Simulation summary

1. rhodium aluminide in Pm-3m, cubic, stretched along [110], otherwise unconstrained: DFT (r2SCAN) ε_trans (⊥ load, ⊥ [001]) at ε_axial = +1% -0.2 %, ε_trans (⊥ load, ⊥ [001]) at ε_axial = +2.5% -0.6 %, ε_trans (⊥ load, ⊥ [001]) at ε_axial = +5% -1.2 %, ε_trans (⊥ load, ⊥ [001]) at ε_axial = +7.5% -1.6 %
2. pentatitanium trisilicide in P63/mcm, hexagonal, interstitial helium diffusion, He surrounded by 1 Ti and 2 Si at the rate-determining saddle point for three-dimensional diffusion: DFT (r2SCAN) nearest He–Ti separation 1.68 Å, nearest He–Si separation 2.00 Å, separation of the helium atom from the closest ideal He-neighboring titanium lattice site 1.57 Å, He hop length 3.47 Å
3. initially bare tetragonal SrTiO3(001), TiO2-ended, after adsorbing 9.9 HF per nm², 1.21 nm² cell: RPBE//r2SCAN+rVV10 (remark: a rebuilt layer, which a real surface needn't reach) shift of the vacuum level from the unmodified surface, relative to the potential deep in the slab 0.86 eV
4. amorphous phase of As2Se3, reaction Se-Se + H2O → Se-OH + H-Se of one molecule with one Se-Se bond, average of 3 typical bonds: rev-vdW-DF2 on r2SCAN+rVV10 geometries (remark: the same calculation in r2SCAN+rVV10 missed its lab check on reaction energies; a learned potential made the glass; many such bonds gave no path) energy of reaction from the separated gas molecule and glass, negative when energetically favored 1.07 eV
5. SiO2(101) (α-cristobalite, 4.9 single silanols/nm²), band of the O-H stretch of weakly hydrogen-bonded OH bonded to Si (the higher in wavenumber of 2 such; 2 modes per cell) at the reacting site before the step O-SiMe3* + ZrCl4 → O-ZrCl3* + SiMe3Cl (earlier: SiMe3(NMe2) binds at O-H and loses NMe2 as HNMe2), 1.6 nm² per periodic cell: r2SCAN+rVV10 (remark: such values missed their lab check in r2SCAN+rVV10) harmonic vibrational frequency of the band's lowest mode 3742 cm-1, harmonic wave number of the uppermost mode in the band 3760 cm-1
6. interstitial H near the interface of HfSiO4 on Si(001), 6.8 Å into the amorphous HfSiO4 from interface 1, the upper (001) face of Si against HfSiO4, bonded to 1 O at charge +1, bonded to 1 Hf at charge -1: HISS (remark: one site in one model; shallow levels aren't counted) energetically favored charge state with EF at the VBM of silicon 1 e, stable charge state at the Si CBM -1 e
7. OH-terminated bixbyite In2O3(111) with a bridging OH density of 3.4 nm⁻², surface O atom (bonded to 3 In; accepting an H bond from N; 0.4 Å below the adsorbate-free surface's top heavy atom) beside reacted Hf(NEtMe)4 (turned into C12H33HfN4 (with H from the slab, on O)), surface coverage 0.56 nm⁻²: r2SCAN ΔSCF on r2SCAN+rVV10 geometries (remark: its lab check passed, but had no case like this; other products may be lower) binding energy Eb of the oxygen 1s level with respect to the vacuum level of the surface without adsorbates (calibrated to one measured line) 533.46 eV, O 1s core-level shift with respect to the substrate line -0.41 eV, O 1s initial-state shift vs. the substrate line -0.35 eV, ΔBE_final(O 1s) vs. substrate peak -0.06 eV
8. a-InGaZnO4 model prepared by cooling at 3 K/ps, In atom (bonded to 5 O; 3.98 Å from the defect) at an O vacancy with one H 2.1 Å away (charge -1; as H on metal; the missing O was bonded to 2 In, 1 Ga and 1 Zn; the metals nearest to the vacant site are In at 1.3 Å, In at 2.1 Å, Ga at 2.3 Å, Zn at 2.7 Å and Ga at 3.4 Å): LAK on r2SCAN geometries (remark: such values missed their lab check, which had only other elements; a learned potential made the glass; metals trap two of the electrons, and in HSE06 such forms are almost never as stable as charge +1) indium-115 quadrupolar coupling C_Q 358 MHz
9. CHC(C)NCCHN* → CHC(C)N* + CCHN* on Co/Si-terminated CoSi2(110): optB88-vdW//rev-vdW-DF2 (remark: the same calculation in rev-vdW-DF2 missed its lab check) Ea from the adsorbed reactant 0.82 eV
10. H/Ge(111) at a coverage of one H on every top-layer Ge atom, etch step (*Ge)GeH3 → *GeH + GeH2(g) (GeH2 leaving; once the site has reacted with 2 H2), A_cell = 1.25 nm²: HSE06-D3(BJ)//r2SCAN+rVV10 (remark: r2SCAN+rVV10 missed its lab check on desorption; may include the relief of strain in an etched pit) reaction energy (products separated) 2.03 eV
11. first transition state in the aqueous cleavage of the Si-O bond of Si(CH3)(OH)2-OSi(OH)3 (a cluster model of a low-k organosilicate) by two HF, 3 further explicit waters, etchant at 1 mol/L, its parts already together, associative path; at this point: Si-F forms: ωB97M-V/SMD//B3LYP-D4 bond order (Wiberg) of the Si–O linkage to the departing fragment 0.61, intrinsic atomic orbital partial charge on the central silicon atom 1.82 e, IAO-derived partial atomic charge on the O being displaced -1.02 e, WBI(Si–F, forming) 0.20
12. the aqueous reaction H2O2 + H16GeO2Si9 (SMILES O[Si]1(O)[SiH]2[SiH2][SiH]3[SiH2][SiH]([SiH2]2)[SiH2][GeH]1[SiH2]3) → H2O + H16GeO3Si9 (SMILES O[Si]1(O)[O][GeH]2[SiH2][SiH]3[SiH2][SiH]([SiH2][SiH]1[SiH2]3)[SiH2]2), undissociated molecules at 1 mol/L in pure water, no explicit solvent: LC-ωPBE-D3(BJ)/SMD//B3LYP-D4 (remark: checked against only a few measurements) ΔG_rxn at 25 °C -438.0 kJ/mol
13. H elimination from adsorbed Ru(dmpd)2, Ru(dmpd)2* → Ru(CH3C(CH)CHC(CH2)CH3)(dmpd)* + H*, on Ru(0001) at a NH precoverage of 7.5 nm⁻², 1.59 nm² cell, dmpd: 2,4-dimethylpentadienyl: RPBE//rev-vdW-DF2 (remark: the layer has a lower arrangement that the search missed) transition-state energy referenced to the vapor-phase reactant 3.30 eV
14. rutile tin dioxide in P42/mnm, tetragonal, palladium-on-tin substitution, charge +1, spin 1/2, about C2v symmetry, nucleus: Sn with 6 O at 2.06 to 2.13 Å, 4.84 Å from the atom with the most spin: hybrid DFT (HSE06) N↑ − N↓ in the atom's Voronoi cell 0.000 electrons
15. diamond cubic silicon, sulfur-platinum pair (S_{Si}–Pt_{Si}), spin-polarized, total moment 1 μB at charge state +1 and 2 μB at charge state 0: hybrid DFT (HSE06) (remark: the spin is unsure) mass-weighted lattice relaxation ΔQ between the +1 and 0 charge states 1.50 amu^½ Å, largest shift in atomic position between the relaxed +1 and 0 charge states 0.10 Å
16. O vacancy with added F near the amorphous HfO2/amorphous InGaZnO4 interface, a-HfO2 side of interface 1, d = 1.9 Å: DFT (r2SCAN) (remark: one site in one model; includes a wider rearrangement of the stack; a lower state of another sort isn't counted; a lower structure may be missing; not checked against measurements) binding energy versus interstitial F 5.5 Å into amorphous HfO2, positive if bound, p-type limit with EF at the a-InGaZnO4 VBM 0.91 eV, Eb(F) referenced to F interstitial 5.5 Å inside a-HfO2, bound > 0, EF = midgap of a-InGaZnO4 0.91 eV
17. o-hafnium oxide in Pca21, orthorhombic, silicon-magnesium pair (Si_{Hf}–Mg_{Hf}), charge -1, spin 1/2, about C1 symmetry, nucleus: O with 1 Mg at 2.03 Å and 2 Hf at 2.04 to 2.11 Å, 2.98 Å from the atom with the most spin: r2SCAN on HSE06 geometries (remark: this charge is never the stable one; the electron may be partly the host's own; in a test radical the isotropic part was over 25% off the all-electron value) isotropic part of the ¹⁷O hyperfine tensor -6.21 MHz, ¹⁷O anisotropic HFCC A_aniso (A∥ = A_iso + 2A_aniso) -4.38 MHz
18. O at an interstitial site near the interface between the MoS2 monolayer and its amorphous Al2O3 overlayer, at a depth of 5.5 Å in amorphous Al2O3 from interface 1, bonded to 2 Al + 1 O for q = +1 and to 3 Al for q = -2: HSE06+D3(BJ) (remark: one site in one model; a metastable level; not converged with the cell's size; its depth differs with its charge; this method missed its lab check) E(-1/-2) − Ev, 1L-MoS2 0.81 eV, thermodynamic (-1/-2) charge-state transition level below the CB minimum of single-layer MoS2 1.31 eV, (-1/-2) charge transition level above the a-Al2O3 VBM 1.59 eV, (-1/-2) charge transition level below the CBM of amorphous Al2O3 3.84 eV
19. wurtzite gallium nitride, nitrogen-indium pair (N_{i}–In_{Ga}), total magnetic moment 2 μB for q = +1 and 1 μB for q = 0, metastable configuration at q = 0: DD-r2SCAN (remark: the pair isn't bound at some charges; other motions may carry the capture; such barriers missed their lab check, and real ones can be far lower) electron capture barrier from Marcus theory (initial charge state +1) 0.03 eV
20. (Sr_Hf, V_O) defect pair at the 180° domain wall parallel to (010) in the polar orthorhombic Pca2₁ phase of HfO2, tetragonal mode preserved across the wall, polar layers in registry, charge state 0, defect pair at (0, 0, 0) and (0.25, -0.25, 0.25) in the nonpolar parent cell, 3-fold coordinated O site, one pair per 53 Å² of wall, wall motion with O remaining inside its cation tetrahedron: LDA on r2SCAN+rVV10 geometries (remark: not checked against measurements; the defect partly reverses its neighbours; the defect changes its form as the wall passes; a layer can be half reversed, so the wall's places are only nominal; an upper bound; may be far too low, as this method favours a form midway through the step) migration barrier for the domain-wall step through the defect, easier direction 0.060 eV, barrier to the wall stepping through the defect in the less favourable direction 1.762 eV
21. hydroxylated wurtzite ZnO(0001), with 5.6 bridging OH per nm², reaction O-SnBr3* + H2O → O-SnBr2(OH)* + HBr (co-reactant's ligand exchange; following O-H* + SnBr4 → O-SnBr3* + HBr; the grafted Sn is bonded to one O and one OH of the surface), 1.08 nm² cell: RPBE//r2SCAN+rVV10 (remark: not checked against measurements; other bonds change too; the polar slab has an unscreened field; the reference surface relaxed to a lower form) reaction energy from separated reactants to separated products 0.59 eV
22. Si-H bond of SiH3-H broken by aqueous OH⁻ in the presence of N(CH3)4⁺, associative reaction path, 1 M etchant as a preformed complex, 3 added explicit waters: ωB97M-V/SMD//B3LYP-D4 (remark: this method missed its lab check; no saddle was found, so a constrained structure stands in for it) relative electronic energy of TS2 (Si-H scission, separated reactants as zero) 20.0 kJ/mol
23. a-In–Ga–Zn–O with cation ratio In:Ga:Zn = 5:1:3, In atom (neighbours O at 2.07, 2.07, 2.10 and 2.15 Å; H at 1.81 Å; nearest metal Zn at 3.22 Å; 1.81 Å from the defect) at interstitial H (charge -1; as H on metal; nearest metals In at 1.8 Å, In at 1.9 Å, Zn at 2.7 Å, Zn at 3.4 Å and In at 3.4 Å): DFT (r2SCAN) (remark: not checked against measurements; a learned potential made the glass; usually not the lowest form at this charge; includes a lasting rearrangement of the glass; without the cell's charged background, about 0.2 eV higher per unit of positive charge; with the core hole its sign may differ) initial-state In 1s core-level binding energy shift relative to the In average in the defect-free film -0.21 eV, initial-state In 1s core-level binding energy shift relative to the same atom in the defect-free structure 0.12 eV
24. wurtzite AlN in P63mc, Li on Al's site, charge -1, spin 1/2, about C3v symmetry, nucleus: Al with 4 N at 1.85 to 1.91 Å, 4.92 Å from the atom with the most spin, mean of 3 alike: r2SCAN on HSE06 geometries ²⁷Al quadrupolar coupling constant -3.86 MHz, N↑ − N↓ in the atom's Voronoi cell 0.003 electrons